Computed values

* BaPbSn (P6$_3$mc): r²SCAN+rVV10 G 20 GPa, Young modulus 50 GPa
* Mn2Fe2Co (R-3m): r2SCAN G 58 GPa, Young modulus 153 GPa
* Ba2V2O5 (P4/mmm): r2SCAN G 65 GPa, Young modulus 167 GPa
* Li$_2$B$_4$O$_7$ (I4$_1$cd): r2SCAN G 46 GPa, Young modulus 100 GPa
* Ni$_4$Co$_4$RhS$_8$ (F$\bar{4}$3m): r2SCAN G 60 GPa, Young modulus 147 GPa
* ScCoPdSn (P4/nmm): r2SCAN G 60 GPa, Young modulus 156 GPa
* ScZr$_8$Co$_9$Ni$_3$Sn$_9$ (P31m): r2SCAN G 75 GPa, Young modulus 189 GPa
* B1 ZnO: PBEsol G 69 GPa, Young modulus 186 GPa [experiment: ZnO (P63mc): Young's modulus = 127 GPa (ceramic, 298 K, extrapolated to zero porosity); ZnO (hexagonal, P63mc): shear modulus = 45 GPa (polycrystal, 293 K)]
* CaCuO$_2$ (I4$_1$/amd): r²SCAN+U G 64 GPa, Young modulus 167 GPa
* YFeAl (Pnma): r2SCAN G 42 GPa, Young modulus 107 GPa
* Gd$_4$NiCr$_2$TiO$_{12}$ (P$\bar{1}$): PBEsol G 89 GPa, Young modulus 231 GPa
* Zn$_3$NiFe$_8$O$_{16}$ (C2): r²SCAN+U G 66 GPa, Young modulus 177 GPa
* Mg2VO3 (C2/m): r²SCAN+U G 124 GPa, Young modulus 300 GPa
* AgCuHgSiS$_4$ (I$\bar{4}$): r2SCAN G 22 GPa, Young modulus 61 GPa
* Fe$_8$Sn (R$\bar{3}$): r2SCAN G 65 GPa, Young modulus 172 GPa
* MgGeBi$_2$ (I$\bar{4}$2d): r²SCAN+rVV10 G 15 GPa, Young modulus 39 GPa
* Hf$_2$Ni$_6$Al$_5$ (Pm$\bar{3}$): r2SCAN G 93 GPa, Young modulus 235 GPa
* SrGe$_6$ (R$\bar{3}$m): r²SCAN+rVV10 G 45 GPa, Young modulus 110 GPa
* CaCr$_2$S$_4$ (Pnma): r2SCAN G 54 GPa, Young modulus 135 GPa
* SrMnN2 (P21): r2SCAN G 48 GPa, Young modulus 126 GPa
* Mn$_4$As$_2$HBr (P$\bar{4}$m2): r2SCAN G 15 GPa, Young modulus 42 GPa
* Ba$_2$Fe$_3$IrAs$_4$ (P4/nmm): r2SCAN G 39 GPa, Young modulus 98 GPa
* YCrC$_2$ (P6$_3$/mmc): r2SCAN G 120 GPa, Young modulus 288 GPa
* NaFe$_4$N$_4$ (P$\bar{3}$m1): r2SCAN G 49 GPa, Young modulus 130 GPa
* TiCrC$_2$ (P6$_3$/mmc): r2SCAN G 191.5 GPa, Young modulus 461 GPa
* Mg$_5$Ni$_2$O$_8$ (I4/mmm): r²SCAN+U G 86 GPa, Young modulus 217 GPa
* CdIn$_2$SnAs$_4$ (I$\bar{4}$): r²SCAN+rVV10 G 27 GPa, Young modulus 70 GPa
* LiMnAl$_2$ (Fm$\bar{3}$m): r2SCAN G 51 GPa, Young modulus 125 GPa
* Ge$_2$MoO$_7$ (C2): r2SCAN G 48 GPa, Young modulus 123 GPa
* Zr$_4$V$_3$CrAs$_4$ (Pm): PBEsol G 87 GPa, Young modulus 224 GPa
* KYSe$_2$ (R$\bar{3}$m): r²SCAN+rVV10 G 27 GPa, Young modulus 68 GPa
* SrMnRuO$_5$ (C2): r2SCAN G 35 GPa, Young modulus 91 GPa